Calculated properties

Calculations on NiPS (P2_1/c, No. 14) with TM (remark: doubtful: it includes the strain energy of another functional's geometry) yield a formation energy per atom of -0.38 eV per atom.
With HSE06, we obtain for AlBaP2O8 (P-3m1, No. 164) a formation energy per atom of -2.57 eV per atom.
With BEEF-vdW, we obtain for Ni3Ge2 (Pmma, No. 51) (remark: doubtful: it includes the strain energy of another functional's geometry) a formation energy per atom of -0.25 eV per atom.
With r²SCAN, we obtain for Zn3Ni2Ge (Fd-3m, No. 227) a formation energy per atom of -0.21 eV per atom.
With PBEsol, we obtain for AcAt3 (P6_3/m, No. 176) a formation energy per atom of -1.55 eV per atom.
With r2SCAN+D3(BJ), we obtain for AuGaBrI3 (P1) a formation energy per atom of -0.66 eV per atom.
With optB88-vdW, we obtain for Ni3Ta (R-3m, No. 166) (remark: doubtful: it includes the strain energy of another functional's geometry) a formation energy per atom of -0.34 eV per atom.
Calculations on ordered FeSi0.75Ge0.25 (Im-3m, No. 229) with SCAN yield a formation energy per atom of -0.27 eV per atom.